Computed values

## alpha-GaN, F incorporated on the N sublattice neighboring Li incorporated on the Ga sublattice, charge +1, spin 1/2, about Cs symmetry, nucleus: Ga with 4 N at 1.94 to 1.95 Å, 4.39 Å from the atom with the most spin, mean of 2 alike
PBEsol on HSE06 geometries results
remark: the isotropic part lacks core polarization
isotropic ⁶⁹Ga hyperfine coupling a: -9.90 MHz
axial ⁶⁹Ga hyperfine coupling b (A∥ = a + 2b): 1.06 MHz